HfO2 (polar orthorhombic, Pca2_1) co-doped with La on 6.25% and Gd on 6.25% of cation sites, with charge-compensating vacancies on 3.12% of the O sublattice, zero external stress, single Hf28La2Gd2O62 SQS cell, concerted ferroelectric switching by O migration across the cation layers via Pbcm by PBEsol (remark: the same calculation in r2SCAN+rVV10 missed its lab check; real films switch at far lower fields) => intrinsic coercive field from the path's steepest slope (forward) 26.4 MV/cm, intrinsic coercive field from the path's steepest slope (backward) 17.2 MV/cm